Calculations on gaseous CoOCl2 (name: dichlorooxocobalt) with G0W0@ωB97X-D3(BJ)//ωB97X-D3(BJ) (remark: not checked against measurements) yield a binding energy of occupied level 7 counted down from the HOMO, degenerate levels counted once of 12.3 eV, a binding energy of occupied level 8 counted down from the HOMO, degenerate levels counted once of 12.5 eV, a binding energy of occupied level 9 counted down from the HOMO, degenerate levels counted once of 12.7 eV, a binding energy of occupied level 10 counted down from the HOMO, degenerate levels counted once of 13.2 eV, a binding energy of occupied level 11 counted down from the HOMO, degenerate levels counted once of 13.3 eV and a binding energy of occupied level 12 counted down from the HOMO, degenerate levels counted once of 13.5 eV.

With G0W0@ωB97X-D3(BJ)//ωB97X-D3(BJ), we obtain for gaseous Pt(MeCp) (name: (methylcyclopentadienyl)platinum) (remark: not checked against measurements) a binding energy of occupied level 7 counted down from the HOMO, degenerate levels counted once of 9.3 eV, a binding energy of occupied level 8 counted down from the HOMO, degenerate levels counted once of 9.5 eV, a binding energy of occupied level 9 counted down from the HOMO, degenerate levels counted once of 10.4 eV, a binding energy of occupied level 10 counted down from the HOMO, degenerate levels counted once of 12.0 eV, a binding energy of occupied level 11 counted down from the HOMO, degenerate levels counted once of 12.4 eV and a binding energy of occupied level 12 counted down from the HOMO, degenerate levels counted once of 12.9 eV.

With G0W0@ωB97X-D3(BJ)//ωB97X-D3(BJ), we obtain for gaseous CdI (name: cadmium monoiodide) (remark: not checked against measurements) a binding energy of occupied level 7 counted down from the HOMO, degenerate levels counted once of 20.5 eV.

Calculations on gaseous TiH(NHMe)3 (name: hydridotris(methylamido)titanium) with G0W0@ωB97X-D3(BJ)//ωB97X-D3(BJ) (remark: not checked against measurements) yield a binding energy of occupied level 7 counted down from the HOMO, degenerate levels counted once of 14.4 eV, a binding energy of occupied level 8 counted down from the HOMO, degenerate levels counted once of 14.7 eV, a binding energy of occupied level 9 counted down from the HOMO, degenerate levels counted once of 15.8 eV, a binding energy of occupied level 10 counted down from the HOMO, degenerate levels counted once of 16.1 eV, a binding energy of occupied level 11 counted down from the HOMO, degenerate levels counted once of 21.3 eV and a binding energy of occupied level 12 counted down from the HOMO, degenerate levels counted once of 26.5 eV.

Calculations on gaseous MoCp2 (name: bis(cyclopentadienyl)molybdenum) with G0W0@ωB97X-D3(BJ)//ωB97X-D3(BJ) (remark: not checked against measurements) yield a binding energy of occupied level 7 counted down from the HOMO, degenerate levels counted once of 9.8 eV, a binding energy of occupied level 8 counted down from the HOMO, degenerate levels counted once of 12.2 eV, a binding energy of occupied level 9 counted down from the HOMO, degenerate levels counted once of 13.0 eV, a binding energy of occupied level 10 counted down from the HOMO, degenerate levels counted once of 13.5 eV, a binding energy of occupied level 11 counted down from the HOMO, degenerate levels counted once of 13.7 eV and a binding energy of occupied level 12 counted down from the HOMO, degenerate levels counted once of 17.4 eV.

With G0W0@ωB97X-D3(BJ)//ωB97X-D3(BJ), we obtain for gaseous GeH3(NMe2) (name: (dimethylamino)germane) a binding energy of occupied level 7 counted down from the HOMO, degenerate levels counted once of 15.3 eV, a binding energy of occupied level 8 counted down from the HOMO, degenerate levels counted once of 15.5 eV and a binding energy of occupied level 9 counted down from the HOMO, degenerate levels counted once of 18.3 eV.

Calculations on gaseous AsMe2(OSiMe3) (name: dimethyl(trimethylsiloxy)arsine) with G0W0@ωB97X-D3(BJ)//ωB97X-D3(BJ) yield a binding energy of occupied level 7 counted down from the HOMO, degenerate levels counted once of 12.8 eV, a binding energy of occupied level 8 counted down from the HOMO, degenerate levels counted once of 13.5 eV, a binding energy of occupied level 9 counted down from the HOMO, degenerate levels counted once of 13.9 eV, a binding energy of occupied level 10 counted down from the HOMO, degenerate levels counted once of 14.3 eV, a binding energy of occupied level 11 counted down from the HOMO, degenerate levels counted once of 14.4 eV and a binding energy of occupied level 12 counted down from the HOMO, degenerate levels counted once of 14.7 eV.

With G0W0@ωB97X-D3(BJ)//ωB97X-D3(BJ), we obtain for gaseous Sc(allyl)3 (name: tris(allyl)scandium) (remark: not checked against measurements) a binding energy of occupied level 7 counted down from the HOMO, degenerate levels counted once of 13.2 eV, a binding energy of occupied level 8 counted down from the HOMO, degenerate levels counted once of 14.6 eV, a binding energy of occupied level 9 counted down from the HOMO, degenerate levels counted once of 16.1 eV, a binding energy of occupied level 10 counted down from the HOMO, degenerate levels counted once of 18.4 eV, a binding energy of occupied level 11 counted down from the HOMO, degenerate levels counted once of 21.4 eV and a binding energy of occupied level 12 counted down from the HOMO, degenerate levels counted once of 24.9 eV.

Calculations on gaseous Fe(CO)2(NO) (name: dicarbonyl(nitrosyl)iron) with G0W0@ωB97X-D3(BJ)//ωB97X-D3(BJ) (remark: not checked against measurements; spin-contaminated) yield a binding energy of occupied level 7 counted down from the HOMO, degenerate levels counted once of 10.4 eV, a binding energy of occupied level 8 counted down from the HOMO, degenerate levels counted once of 14.4 eV, a binding energy of occupied level 9 counted down from the HOMO, degenerate levels counted once of 14.5 eV, a binding energy of occupied level 10 counted down from the HOMO, degenerate levels counted once of 15.2 eV, a binding energy of occupied level 11 counted down from the HOMO, degenerate levels counted once of 15.4 eV and a binding energy of occupied level 12 counted down from the HOMO, degenerate levels counted once of 15.7 eV.

Calculations on gaseous MoCl6 (name: molybdenum hexachloride) with G0W0@ωB97X-D3(BJ)//ωB97X-D3(BJ) (remark: not checked against measurements) yield a binding energy of occupied level 7 counted down from the HOMO, degenerate levels counted once of 25.1 eV and a binding energy of occupied level 8 counted down from the HOMO, degenerate levels counted once of 25.9 eV.

Calculations on gaseous PtS (name: platinum monosulfide) with G0W0@ωB97X-D3(BJ)//ωB97X-D3(BJ) (remark: not checked against measurements) yield a binding energy of occupied level 7 counted down from the HOMO, degenerate levels counted once of 12.6 eV, a binding energy of occupied level 8 counted down from the HOMO, degenerate levels counted once of 12.7 eV, a binding energy of occupied level 9 counted down from the HOMO, degenerate levels counted once of 13.4 eV, a binding energy of occupied level 10 counted down from the HOMO, degenerate levels counted once of 21.0 eV and a binding energy of occupied level 11 counted down from the HOMO, degenerate levels counted once of 22.3 eV.

Calculations on gaseous CrI (name: chromium monoiodide) with G0W0@ωB97X-D3(BJ)//ωB97X-D3(BJ) (remark: not checked against measurements) yield a binding energy of occupied level 7 counted down from the HOMO, degenerate levels counted once of 10.0 eV and a binding energy of occupied level 8 counted down from the HOMO, degenerate levels counted once of 19.5 eV.